{"formula": "Nb3Ta4V", "sg": "P4/mmm, #123", "case": "molybdenum on the niobium site (14-fold site), 1 in 12", "xc": "GGA-PBEsol", "near-Fermi-level density of states (DOS, window half-width ≈ 0.4 eV) [states/eV per atom]": 1.368}
{"formula": "La2PTe", "sg": "R-3m, #166", "case": "sulfur on the tellurium site, 1 in 7", "xc": "r2SCAN+SOC", "near-Fermi-level density of states (DOS, window half-width ≈ 0.4 eV) [states/eV per atom]": 0.411}
{"formula": "(100) AgAl2Cu4 surface", "sg": "I4/mmm, #139", "case": "4.5 Å film", "xc": "r²SCAN", "remark": "doubtful", "near-Fermi-level density of states (DOS, window half-width ≈ 0.2 eV) [states/eV per atom]": 0.422}
{"formula": "CCr2Hf4N5", "sg": "P-3m1, #164", "case": "neutral vacant nitrogen site (next to 6 Cr), 48-atom cell, from the pure elements", "xc": "PET-OMat-S (machine-learned potential)", "formation energy E_f [eV]": 1.34}
{"formula": "GaAl5N4P2", "sg": "P3m1", "case": "neutral N vacancy (site 1 of 4), 36-atom cell, from the pure elements", "xc": "r²SCAN", "formation energy E_f [eV]": 5.57}
{"formula": "(100) CaRbSb surface", "sg": "P4/nmm, #129", "case": "10.7 Å film", "xc": "HSE", "computed E_g^dir [eV]": 1.700}
{"formula": "MgZrAl", "sg": "P-62m", "xc": "GAM", "near-Fermi-level density of states (DOS, window half-width ≈ 0.4 eV) [states/eV per atom]": 0.536}
{"formula": "(110) InMgRhZr surface", "sg": "F-43m, #216", "case": "4.6 Å film", "xc": "r²SCAN", "average nearest-neighbor distance [Å]": 2.769, "slab thickness between the outermost nuclei [Å]": 4.356, "minimum atomic pair distance r_min [Å]": 2.600}
{"formula": "Co3La8Pd", "sg": "R-3m, #166", "xc": "SOGGA", "mean atomic volume [Å^3/atom]": 27.5}
{"formula": "CdSiN2", "sg": "I-42d", "case": "(110) surface, 16.9 Å film", "xc": "HSE", "electron affinity [eV]": 3.50}
{"formula": "corundum-type In2O3", "sg": "R-3c", "case": "Pd substituting for In, 1 in 12", "xc": "r²SCAN", "cell length a [Å]": 5.495, "lattice constant c [Å]": 14.53, "average distance from the dopant site to its 6 nearest neighbors [Å]": 2.131, "ΔV_atom/V_atom [%]": -0.716}
{"formula": "(010) Ga2NiSc surface", "sg": "Cmcm, #63", "case": "4.7 Å film", "xc": "PET-OMat-S (machine-learned potential)", "specific surface energy [J m⁻²]": 1.20}
{"formula": "Pd8SbTe2", "sg": "C2/m, #12", "xc": "r²SCAN", "formation energy [eV per atom]": -0.33}
{"formula": "K3S4W", "sg": "I-43m, #217", "case": "neutral vacant potassium site, 32-atom cell, from the pure elements", "xc": "optB88-vdW", "remark": "doubtful: it includes the strain energy of another functional's geometry", "formation energy E_f [eV]": 1.19}
{"formula": "AuCuMg4Rh2", "sg": "R-3m, #166", "xc": "GGA-PBEsol", "near-Fermi-level density of states (DOS, window half-width ≈ 0.4 eV) [states/eV per atom]": 0.379}
{"formula": "As6BGa3In2", "sg": "Pm, #6", "xc": "r²SCAN", "average distance from In to its 4 nearest neighbors [Å]": 2.588, "average distance from Ga to its 4 nearest neighbors [Å]": 2.466}
{"formula": "(111) NNi6Pd2 surface", "sg": "Fm-3m, #225", "case": "16.9 Å film", "xc": "LDA", "workfunction [eV]": 5.53}
{"formula": "(110) double perovskite Ba2HoNbO6 surface", "case": "11.9 Å film", "xc": "MACE-MPA-0+D3(BJ) (machine-learned potential)", "specific surface energy [J m⁻²]": 1.57}
{"formula": "Cs2RuO2Cl4", "sg": "I4/mmm", "case": "(100) surface, 10.9 Å film", "xc": "GGA-PBEsol", "specific surface energy [J m⁻²]": 0.10}
{"formula": "CdHg4Se2Te3", "sg": "R3m", "xc": "MACE-MPA-0 (machine-learned potential)", "G_H [GPa]": 13.48, "Young's modulus (Voigt–Reuss–Hill average) [GPa]": 36.05, "C11 [GPa]": 60.58, "C12 [GPa]": 28.52, "C13 [GPa]": 22.96, "C33 [GPa]": 63.32}
{"formula": "Cu2MoSe4", "sg": "P-42m, #111", "xc": "HSEsol", "computed VBM–CBM gap [eV]": 1.33}
{"formula": "NbNi2Al3", "sg": "P4/mmm", "case": "neutral Al vacancy (4-fold site), 24-atom cell", "xc": "TM", "near-Fermi-level density of states (DOS, window half-width ≈ 0.4 eV) [states/eV per atom]": 0.517}
{"formula": "Al2CaPt", "case": "thin film exposing the (11-20) face, about 9 Å thick (on the ordered crystal's own axes), with Mg for the outermost Al", "xc": "HISS", "computed VBM–CBM gap [eV]": 0.00}
{"formula": "BaCuSr", "sg": "P1, #1", "case": "iron on the copper site (site 2 of 2), 1 in 12", "xc": "r²SCAN", "remark": "doubtful: the moment doesn't fit the electron count, so bands are partly filled on this k-mesh", "net μ_spin per cell [μ_B]": 3.724, "largest on-site spin moment [μ_B]": 2.905}
{"formula": "alpha-MoNiO4", "case": "antimony on the nickel site (site 2 of 2), 1 in 4", "xc": "BLYP", "remark": "doubtful: it includes the strain energy of another functional's geometry", "ΔE_sub [eV]": 1.62}
{"formula": "Sc4AuGa3", "sg": "P4/mmm", "case": "(110) surface, 7.1 Å film", "xc": "SevenNet-l3i5 (machine-learned potential)", "specific surface energy [J m⁻²]": 0.88}
{"formula": "(11-20) CrHfN3Ti surface", "sg": "P3m1, #156", "case": "9.2 Å film", "xc": "r²SCAN", "remark": "not the ground state", "near-Fermi-level density of states (DOS, window half-width ≈ 0.2 eV) [states/eV per atom]": 0.304, "DOS spin polarization near E_F [%]": 5.39, "largest on-site spin moment [μ_B]": 2.928}
{"formula": "(100) HgS surface", "sg": "Pmn21, #31", "case": "15.3 Å film", "xc": "r²SCAN", "computed E_g^dir [eV]": 1.134, "experimental value": "bulk HgS (hexagonal, P3121): band gap 2.0 eV (300 K)"}
{"formula": "(010) Al3Zn surface", "sg": "C2/m, #12", "case": "4.2 Å film", "xc": "vdW-DF3-opt1", "remark": "doubtful: it includes the strain energy of another functional's geometry", "specific surface energy [J m⁻²]": 1.07}
{"formula": "(11-20) PbSnTe2 surface", "sg": "R3m, #160", "case": "8.8 Å film", "xc": "GGA-PBEsol", "computed VBM–CBM gap [eV]": 0.62}
{"formula": "(110) Co5Ga4Mg surface", "sg": "P4/mmm, #123", "case": "6.1 Å film", "xc": "GGA-PBEsol", "specific surface energy [J m⁻²]": 1.84}
{"formula": "(100) Mn2Si2Y surface", "sg": "I4/mmm, #139", "case": "7.7 Å film", "xc": "optB86b-vdW", "remark": "doubtful: it includes the strain energy of another functional's geometry", "specific surface energy [J m⁻²]": 2.35}